First-principles data

At the DFT (LDA) level, a 2D form of α-O5V2 (Pmmn, orthorhombic) (2-layer) shows a me* of 2.16 m₀.

At the DFT (r2SCAN) level, AlGaO6Te (P-42_1m, tetragonal) shows a me* of 0.34 m₀.

At the DFT (PBEsol) level, AlInO5P (P1, triclinic) (remark: doubtful) shows a me* of 1.12 m₀.

At the LAK level, NbO10P2Ta (P4mm, tetragonal) shows a me* of 1.71 m₀.

At the DFT (PBE) level, Li4O4Si (Cmcm, orthorhombic) shows a me* of 0.62 m₀.

At the DFT (PBEsol) level, indium gallium aluminum oxide (InGa2AlO6) (Cm, monoclinic) shows a me* of 0.26 m₀.

According to DFT (PBEsol), AlAs5Ga3In2P (Cm, monoclinic) has a me* of 0.04 m₀.

According to DFT (PBEsol), Li2N3NaO6 (Imm2, orthorhombic) has a me* of 3.79 m₀.

At the DFT (PBEsol) level, cesium rubidium oxide (Cs5RbO6) (Imm2, orthorhombic) shows a me* of 0.57 m₀.

At the DFT (PBE) level, ScAl2InN4 (Cm) shows a me* of 0.57 m₀.

According to DFT (LDA), MgS2Se3TeZn5 (Pm, monoclinic) has a me* of 0.10 m₀.

According to DFT (PBEsol), copper indium gallium oxide (Cu2InGaO4) (P-3m1, trigonal) has a me* of 0.48 m₀.

According to DFT (PBE), Al3InP2Sb2 (Pmm2, orthorhombic) has a me* of 0.13 m₀.

According to DFT (PBE), a 2D form of S5Sb8Te7 has a me* of 0.14 m₀.

At the DFT (PBEsol) level, potassium zinc cadmium oxide (K2ZnCdO3) (P2_1, monoclinic) shows a me* of 0.21 m₀.

According to PBE+D3, SSe3Si2 (C2, monoclinic) has a me* of 0.49 m₀.